DFT results

DFT (PBE) run on Ta2AsP (Imm2), Ge substituting for P, 1 in 9 finished: substitution energy = 1.67 eV
r2SCAN meta-GGA run on rhombohedral MnB2VO6 (R-3, no. 148), antimony at the vanadium position, 1 in every 4 substituted (remark: doubtful: it includes the strain energy of another functional's geometry) finished: substitution energy = 3.43 eV
DFT (PBE) run on 4H-silicon carbide, gallium at the silicon position (site 2 of 2), 1 in every 16 substituted (remark: doubtful: it includes the strain energy of another functional's geometry) finished: substitution energy = 2.55 eV
r²SCAN+rVV10 run on monoclinic SnSSe (P2/m, no. 10), phosphorus at the selenium position, 1 in every 8 substituted (remark: doubtful: it includes the strain energy of another functional's geometry) finished: substitution energy = 2.03 eV